{"formula": "reaction Ru(CH2CHCHCH2)(PhEt)* + O* → Ru(CH2CHCCH2)(PhEt)* + OH* on Ru(10-15) precovered with 5.9 O per nm²", "case": "1.69 nm² cell, PhEt: ethylbenzene", "xc": "rev-vdW-DF2", "remark": "this method missed its lab check on clean surfaces' barriers; the layer rearranges into a higher form than its reference, and a lower one may exist; the search may have missed a lower arrangement of the layer", "activation barrier from the separately adsorbed reactants [eV]": 1.73}
{"formula": "surface step Al(C2H5)2* + Ti(CH3)Cl3* → Al(C2H5)2Cl* + Ti(CH3)Cl2* on the aluminum-terminated (110) face of Al3Ti", "xc": "RPBE//rev-vdW-DF2", "remark": "further bonds break past the saddle", "activation barrier from the separately adsorbed reactants [eV]": 0.69}